| formula | space group | system | method | remark | residual electrical resistivity of the up-spin subband alone (initial moments taken as spin up) [μΩ cm] | residual resistivity ρ_↓ of the spin channel antiparallel to the initial magnetic moments [μΩ cm] |
|---|---|---|---|---|---|---|
| cobalt metal | P6₃/mmc | randomly distributed Si_Co substitutional defects, concentration of 6.2 per 100 lattice sites, magnetic moments initialized parallel, no lattice vibrations, isotropic average | PBEsol + Kubo-Greenwood | not checked against measurements | 29 | 130 |